{"compound": "KBaSb", "space_group": "F-43m", "system": "(331) surface", "method": "DFT-r2SCAN", "surface energy γ [J/m²]": 0.36}